crystal; symmetry; method; result
monoclinic intermetallic Fe5Co; P2/m, monoclinic; r2SCAN meta-GGA; "iron 3d occupation number per atom 6.8; barycentre of the filled part of the Fe 3d band referenced to the Fermi energy -2.40 eV; cobalt 3d occupation number per atom 7.7; barycentre of the filled part of the Co 3d band referenced to the Fermi energy -2.72 eV"
CaZr2F10; C2/c; r2SCAN meta-GGA; formation energy from the elements -4.07 eV/atom
Y2CuZn3Ga4; P-4m2; r2SCAN meta-GGA; "spectral extent of optical hyperbolicity 0.00 eV; mean ε2 over 800–2500 nm (interband only, no Drude term) 30"
orthorhombic intermetallic Ni3Rh13; Amm2, orthorhombic; r2SCAN meta-GGA; maximum sphere-projected spin moment 0.96 μB
triclinic C24H22Cu2I2N4; P-1, triclinic; r2SCAN+rVV10; "second-order elastic constant C11 21.2 GPa; second-order elastic constant C12 7.8 GPa; second-order elastic constant C13 7.5 GPa; second-order elastic constant C22 25.1 GPa; second-order elastic constant C23 10.5 GPa; second-order elastic constant C33 40.6 GPa"
tetragonal intermetallic Cu5Au; P4/mmm, tetragonal; r2SCAN meta-GGA; "bare conduction-electron plasma energy Ep 8.21 eV; smallest principal Drude plasma energy ħω_p 8.14 eV; −Re(ε)/Im(ε) at a wavelength of 633 nm 1.1; solar absorptance αs (opaque) 21 %; fraction of daylight transmitted by a 10-nm-thick film 37 %; spectral extent of optical hyperbolicity 0.00 eV"
monoclinic TlAgHfS3 (thallium silver hafnium sulfide); P2_1/m, monoclinic; r2SCAN meta-GGA; "average net Bader charge per Tl atom 0.67 e; average net Bader charge per Ag atom 0.30 e; average net Bader charge per Hf atom 2.23 e; average net Bader charge per S atom -1.07 e"
KNiRuBr6; P312; r2SCAN+U+rVV10; volume per atom 29.5 Å3/atom
tetragonal Ba2CaB18 (barium calcium boride); P4/mmm, tetragonal; r2SCAN meta-GGA; "average atomic basin volume of barium from Bader analysis 21.6 Å^3; average atomic basin volume of calcium from Bader analysis 13.5 Å^3; average atomic basin volume of boron from Bader analysis 9.4 Å^3"
FrAuSe2; P4/mbm; r2SCAN+rVV10; "electron effective mass in the ab plane 1.6 m_0; electron mass parallel to the c-axis 0.26 m_0"
tetragonal lithium hexafluoroplatinate(IV) (Li2PtF6); P4_2/mnm, tetragonal; r2SCAN meta-GGA; compression modulus 57 GPa
tetragonal intermetallic HfRh2Al5; I4/mmm, tetragonal; r2SCAN meta-GGA; "shear modulus 87.2 GPa; Young modulus 216 GPa; Poisson's coefficient ν 0.24; volumetric mass density 7.04 g/cm^3; bulk modulus 137 GPa; universal anisotropy factor AU 0.28"